CsRb3H4Se4 in P1, no. 1, under uniaxial strain of -3% in the [100] direction, other dimensions fixed by r²SCAN+D3(BJ)-ATM → mean electronic relative permittivity 2.903, long-wavelength refractive index (mean over directions) 1.704
CsClF6 in R-3, no. 148, -0.8% biaxial strain parallel to (0001) by PBEsol → mean electronic relative permittivity 2.453, long-wavelength refractive index (mean over directions) 1.566, birefringence (extraordinary less ordinary index) 0.018
potassium calcium tin oxide K2CaSnO4 in P2/m, no. 10 by PBEsol → mean electronic relative permittivity 3.654, long-wavelength refractive index (mean over directions) 1.911
MgZnTiSnO6 in R3 by SG4 → mean electronic relative permittivity 4.814, long-wavelength refractive index (mean over directions) 2.194, birefringence (extraordinary less ordinary index) -0.208
Li2YScSeS3 in Pm, no. 6 by PBEsol → mean electronic relative permittivity 7.003, long-wavelength refractive index (mean over directions) 2.646
CsRbGa2S4 in C2 by r2SCAN → mean electronic relative permittivity 3.520, long-wavelength refractive index (mean over directions) 1.876
CsIF6 (cesium hexafluoroiodate(V)) in R-3, no. 148 by LDA → mean electronic relative permittivity 2.419, long-wavelength refractive index (mean over directions) 1.555, birefringence (extraordinary less ordinary index) 0.022, lowest optical phonon at the zone centre (negative if imaginary) 79.33 cm⁻¹
MgSbS2I in C2/m by r2SCAN → mean electronic relative permittivity 6.914, long-wavelength refractive index (mean over directions) 2.629
barium hafnium lead oxide Ba4Hf3PbO12 in P4/mmm, no. 123 by AK13 → mean electronic relative permittivity 4.508, long-wavelength refractive index (mean over directions) 2.123
Ag2CdSiS2Se2 in Fmm2, no. 42 by PBEsol (remark: doubtful) → mean electronic relative permittivity 8.018, long-wavelength refractive index (mean over directions) 2.832
cubic spinel zinc germanate by r²SCAN+D3(BJ)-ATM → mean electronic relative permittivity 4.111, long-wavelength refractive index (mean over directions) 2.028, birefringence (extraordinary less ordinary index) 0.000 [measured: Zn2GeO4 (R-3): refractive index 1.802 (at 589 nm, greatest principal value)]
PbZn3Se2Te2 in R3m, no. 160 by PBEsol (remark: doubtful) → mean electronic relative permittivity 9.833, long-wavelength refractive index (mean over directions) 3.136